Formula & Space group & Functional & Result \\
\hline
BaSr2MgSi2O8 & P-3m1 & hybrid DFT (HSE06) & computed smallest direct gap 6.84 eV; computed band gap including spin-orbit coupling 6.66 eV \\
WPdPt & Imm2 & DFT (r2SCAN) & spectral position of the reflectivity minimum 520 nm; minimum reflectance of the dip 55 % \\
Ti3CuZn2 & P4/mmm & DFT (r2SCAN) & 450 nm reflectance 51 %; 550 nm reflectance 47 %; 633 nm reflectance 50 %; 650 nm reflectance 51 % \\
tetragonal Sc$_5$Ru$_4$Rh intermetallic & P4/mmm & DFT (r2SCAN) & absorption cross section per unit volume of a small sphere in water from 400 to 700 nm 15 μm²/μm³; absorption cross section per unit volume of a small sphere in water from 700 to 1350 nm 10 μm²/μm³ \\
Hf2TaAl & P4/mmm & DFT (r2SCAN) & mean atoms-in-molecules (AIM) charge on Hf 0.74 e; mean atoms-in-molecules (AIM) charge on Ta -0.87 e; mean atoms-in-molecules (AIM) charge on Al -0.61 e \\
Ba2RhRuO6 & C2/m & hybrid DFT (HSE06) & computed energy band gap 0.83 eV \\
rhombohedral GaSiTe & R$\bar{3}$m & hybrid DFT (HSE06) & computed energy band gap 1.17 eV \\
monoclinic aluminum titanium oxide Al$_4$TiO$_8$ & C2/m & r²SCAN shifted to the HSE06 gap & RI (long-wavelength limit) 1.82; electronic contribution to the dielectric constant 3.32; real refractive index (589 nm) 1.85; long-wavelength birefringence 0.091; optical birefringence at 589 nm 0.105; V-number 36 \\
monoclinic LiGd(CO$_3$)$_2$ & C2/c & DFT (r2SCAN) & mean atoms-in-molecules (AIM) charge on Li 0.90 e; mean atoms-in-molecules (AIM) charge on Gd 2.32 e; mean atoms-in-molecules (AIM) charge on C 2.39 e; mean atoms-in-molecules (AIM) charge on O -1.33 e \\
FrBrF2 & R-3m & DFT (r2SCAN) & electron effective mass in the ab plane 1.4 m₀; electron m* (∥ c) 0.98 m₀ \\
Nb2FeRuAs2 & Pm & DFT (r2SCAN) & electron density-of-states effective mass 0.64 m₀; 300 K effective density of conduction-band states N$_C$ 1.3e+19 cm⁻³; spacing of the two lowest CBs 0.00 eV; m$_h$ 0.89 m₀; density of states effective mass of holes 1.2 m₀; N$_V$ (300 K) 3.3e+19 cm⁻³ \\
orthorhombic VNi$_4$Ir intermetallic & Cmcm & DFT (r2SCAN) & μ$_{0M}$ 0.14 T; spin polarization P at the Fermi energy 7 % \\
InGa & C2/m & DFT (r2SCAN) & electric field gradient V$_{zz}$ at In -3.69 ×10²¹ V/m²; In quadrupolar asymmetry parameter η$_Q$ 0.76; size of the In NMR quadrupolar coupling C$_Q$ 68.9 MHz; highest ν$_{NQR}$(In) 10.9 MHz; electric field gradient V$_{zz}$ at Ga -5.60 ×10²¹ V/m²; Ga quadrupolar asymmetry parameter η$_Q$ 0.06 \\
rhombohedral PaOTeI & R3m & r²SCAN+rVV10 shifted to the HSE06 gap & ordinary-ray index of refraction at a wavelength of 589 nm 3.25; n$_c$(589 nm) 3.45 \\
orthorhombic mercury cadmium oxide HgCd$_2$O$_3$ & Imm2 & DFT (r2SCAN) & average volume per atom 16.8 Å3/atom \\
cubic HfTaFe$_4$ intermetallic & F$\bar{4}$3m & DFT (r2SCAN) & 11 component of the elastic stiffness tensor in Voigt notation 297 GPa; 12 component of the elastic stiffness tensor in Voigt notation 118 GPa; 44 component of the elastic stiffness tensor in Voigt notation 114 GPa \\
CaIrSiO6 & P-31c & DFT (r2SCAN) & nearest-neighbour Si–O distance 1.79 Å; nearest-neighbour Ir–O distance 1.93 Å; nearest-neighbour Ca–O distance 2.36 Å \\
Cu3InO6 & Cmmm & r²SCAN shifted to the HSE06 gap & computed blueshift of the absorption onset from the bandgap 0.08 eV; direct absorption edge (α = 10 μm⁻¹) 2.33 eV; optical absorption coefficient for vertical transitions at a wavelength of 589 nm 3.7 per μm; theoretical maximum power conversion efficiency of a 0.5 μm thick solar cell from direct absorption 23.2 % \\
monoclinic scandium tin telluride ScSnTe$_3$ & P2$_1$/m & hybrid DFT (HSE06) & computed band gap including spin-orbit coupling 0.00 eV \\
hexagonal vanadium gallium tin nitride V$_4$GaSnN$_2$ & P$\bar{6}$m2 & DFT (r2SCAN) & average volume per atom 12.8 Å3/atom \\
trigonal indium tin selenide InSnSe & P$\bar{3}$m1 & r²SCAN+rVV10 & nearest-neighbour In–Se distance 2.70 Å; minimum Sn–Sn interatomic distance 2.73 Å \\
monoclinic sodium neptunium vanadium nitride Na$_3$Np$_2$VN$_6$ & C2/m & DFT (r2SCAN) & absolute local spin moment on Np including SOC 1.31 Bohr magnetons; absolute local spin moment on V including SOC 1.22 Bohr magnetons; net spin magnetic moment including spin–orbit interaction 3.83 μB per formula unit \\
MnSeO4 & Pnma & r²SCAN+U & average QTAIM atomic volume of Mn 10.5 Å^3; average QTAIM atomic volume of Se 8.2 Å^3; average QTAIM atomic volume of O 15.5 Å^3 \\
trigonal rubidium osmium fluoride Rb$_2$OsF$_6$ & P$\bar{3}$m1 & hybrid DFT (HSE06) & computed energy band gap 2.34 eV \\
tetragonal silver rhodium fluoride AgRh$_2$F$_{11}$ & I4/mcm & DFT (r2SCAN) & N(E$_F$) 0.52 per eV per atom \\
Pb2Bi2O7 & Cm & DFT (r2SCAN) & ΔE(VB1–VB2) 0.40 eV \\
tetragonal barium strontium iridium silicide BaSrIr$_2$Si$_2$ & P4mm & r²SCAN+rVV10 & interband ε$_2$ at 0.5 eV 24; interband ε$_2$ at 0.75 eV 15; interband ε$_2$ at 1 eV 16; interband ε$_2$ at 1.25 eV 14; interband ε$_2$ at 1.5 eV 15; interband ε$_2$ at 2 eV 9.8 \\
tetragonal Zr$_3$Ru$_2$Cu intermetallic & P4/mmm & DFT (r2SCAN) & plasma energy ħω_p 4.04 eV; √⟨v_F²⟩ 4.47 ×10⁵ m/s; resistivity–mean free path product (ρλ) 15.1 ×10⁻¹⁶ Ω m²; lowest plasma frequency ω$_p$ 2.98 eV; plasma frequency along the direction where it is highest 4.48 eV; resistivity × MFP along the best axis 12.3 ×10⁻¹⁶ Ω m² \\
orthorhombic Y$_6$Ru$_5$Ag intermetallic & Immm & DFT (r2SCAN) & mean imaginary part of the interband dielectric function from 800 to 2500 nm 30 \\
Ca3Y5Se8 & R-3m & DFT (r2SCAN) & 4d orbital population per Y atom (occupied states) 2.2; 4p orbital population per Se atom (occupied states) 4.9; centre of gravity of the occupied Se 4p states with respect to the Fermi energy -4.98 eV \\
Sc2AuAl & Amm2 & DFT (r2SCAN) & net spin magnetic moment including spin–orbit interaction 0.27 μB per formula unit \\
monoclinic RbAg$_2$PSeS$_3$ & Cm & DFT (r2SCAN) & average electron effective mass 0.25 m₀ \\